{"formula": "Ti2Cu3", "sg": "P4/nmm", "xc": "MS-PBEl", "remark": "doubtful", "reflectivity R(λ = 589 nm) [%]": 53.89, "refractive index n (λ = 589 nm)": 3.679, "imaginary part of the refractive index at 589 nm": 3.166}
{"formula": "Ga3Se2S", "sg": "P3m1", "case": "at 4 GPa", "xc": "vdW-DF-cx", "calculated bandgap [eV]": 0.87}
{"formula": "BaNiSi", "sg": "P213", "xc": "r²SCAN", "ΔHf [eV/atom]": -0.52}
{"formula": "Mn2Rh3Sb (manganese rhodium antimonide)", "sg": "#164", "xc": "mBEEF", "total magnetic moment per atom [Bohr magnetons per atom]": 1.66}
{"formula": "Fe2Sb3 (iron antimonide)", "sg": "#167", "case": "+0.75% isotropic strain within the (0001) plane", "xc": "HSE", "near-Fermi-level density of states (DOS, window half-width ≈ 0.2 eV) [states/eV per atom]": 0.305, "spin polarisation in the vicinity of the Fermi level [%]": 13.25, "largest atomic spin magnetic moment [μB]": 3.075}
{"formula": "V4N (vanadium nitride)", "sg": "#221", "case": "-1% isotropic strain within the (110) plane", "xc": "HSE", "near-Fermi-level density of states (DOS, window half-width ≈ 0.2 eV) [states/eV per atom]": 0.545, "energy relative to the unstrained structure [meV per atom]": -11.36, "average of the two in-plane principal stresses (tension taken as positive) [GPa]": 6.010}
{"formula": "In2BiSe (indium bismuth selenide)", "sg": "#166", "case": "using the In2BiTe cell parameters", "xc": "MACE-MPA-0 (machine-learned potential)", "stiffness matrix element C44 [GPa]": 13.28, "νH": 0.358, "vL (polycrystal) [km s⁻¹]": 2.320, "transverse sound velocity vt of the polycrystalline aggregate [km s⁻¹]": 1.091, "Debye temperature from elastic wave velocities [K]": 116.4}
{"formula": "CeOI2", "sg": "#160", "xc": "rev-vdW-DF2", "remark": "without LO-TO splitting", "highest optical phonon frequency at Γ [cm-1]": 304}
{"formula": "MgHg2Be2S5 (magnesium mercury beryllium sulfide)", "sg": "#119", "case": "using the MgHg2Be2Se5 cell parameters", "xc": "B3LYP", "calculated direct gap Eg,dir [eV]": 2.268}
{"formula": "AgCNSe", "sg": "#58", "xc": "DD-r²SCANH", "calculated bandgap [eV]": 3.93}
{"formula": "C28H32CdO9", "sg": "#5", "case": "pressurized to 3 GPa", "xc": "HSE06+D3(BJ)", "CBM effective mass [m0]": 2.44}
{"formula": "Pd-Au-Ga compound PdAuGa2", "sg": "#123", "xc": "HSE", "volume per atom [A^3/atom]": 15.7}
{"formula": "Ti-Zn-Sn compound TiZnSn", "sg": "#194", "xc": "r²SCAN", "calculated bandgap [eV]": 0.00}
{"formula": "C8H4Cl2N2", "sg": "C2/c", "xc": "HSE06+D3(BJ)", "calculated bandgap [eV]": 3.45}
{"formula": "V-Cu compound VCu3", "sg": "#123", "xc": "r²SCAN", "near-Fermi-level density of states (DOS, window half-width ≈ 0.2 eV) [states/eV per atom]": 0.718, "⟨vF⟩ [10⁵ m/s]": 3.830}
{"formula": "Ti-In compound Ti2In3", "sg": "#83", "xc": "HISS", "near-Fermi-level density of states (DOS, window half-width ≈ 0.2 eV) [states/eV per atom]": 0.367}
{"formula": "LuHBrI", "sg": "#164", "case": "P-3m1 chemical order, 25% hetero-pairs", "xc": "revPBE0", "calculated bandgap [eV]": 4.83}
{"formula": "ordered Mg0.5Cd0.5Se", "sg": "#115", "xc": "GGA-PBEsol", "bulk modulus [GPa]": 50}
{"formula": "CdPO2F", "sg": "#11", "xc": "HSE06+BSE", "binding energy E_bind of the lowest momentum-direct exciton [eV]": 0.624, "first bright exciton energy EX [eV]": 2.391}
{"formula": "Cs3RbK2Sb2", "sg": "P3m1", "xc": "GGA-PBEsol", "volume per atom [A^3/atom]": 47.9}
{"formula": "GeSb2Se2Te2", "sg": "R-3m", "xc": "LAK", "remark": "doubtful: it includes the strain energy of another functional's geometry", "ΔHf [eV/atom]": 0.20}
{"formula": "Ni4IrCu2", "sg": "C2/m", "xc": "PET-OMat-S (machine-learned potential)", "lowest optical-branch frequency at the BZ center (negative for an imaginary mode) [cm-1]": 105.3}
{"formula": "Cu-Ag-Sn compound CuAg5Sn2", "sg": "#6", "case": "-1.5% axial strain in the [001] direction", "xc": "r²SCAN", "near-Fermi-level density of states (DOS, window half-width ≈ 0.2 eV) [states/eV per atom]": 0.257}
{"formula": "Sr2MoO5 (strontium molybdenum oxide)", "sg": "#107", "xc": "r²SCAN", "volume per atom [A^3/atom]": 16.3}